First-principles data

clean monoclinic HfO2(-111) slab, C atom (bonded to 3 H and C; 2.1 Å above the adsorbate-free surface's top heavy atom; one of 2 alike) of intact adsorbed SiH3(NiPr2), surface coverage 0.76 nm⁻² by r2SCAN+rVV10 (remark: at best metastable, as a reacted form is lower) → smallest bond length d(C–H) 1.09 angstrom, distance from C to its farthest bonded H neighbor 1.10 angstrom, interatomic distance between bonded C atoms 1.53 angstrom